Calculations on Mn2SiO4 [Pnma] with r²SCAN+U yield a nearest neighbours (Si–O) of 1.62 Å and a nearest neighbours (Mn–O) of 2.13 Å.
Calculations on Br vacancy in LiSn2BrCl4 [C2/m] with HSE06 (remark: By its imaginary polar vibration the perfect crystal would distort at 0 K, and these numbers are for the undistorted form) yield a transition level above valence band (+1/-1) of 2.38 eV and a transition level below conduction band (+1/-1) of 1.05 eV.